First-principles data

Mo((CH3)3CN)2(N(CH3)2)2 adsorbed on Mo(321) precovered with 5.4 Si per nm², A = 1.67 nm²; rev-vdW-DF2; max. C-N bond length (adsorbate): 1.51 Å
Ni(dmap)2 adsorbed on Ni/Si-terminated NiSi(111) precovered with 3.9 I per nm², 1.54 nm² cell, dmap: 1-dimethylamino-2-propoxide; rev-vdW-DF2; max. C-N bond length (adsorbate): 1.50 Å; d(Ni–N) in the adsorbate: 2.07 Å